DFT results

With HSE06 hybrid DFT, we obtain for interstitial Na in C in Fd-3m (remark: this charge state isn't settled) a distance from the Na atom to its nearest neighbour, C (charge -1) of 1.73 Å.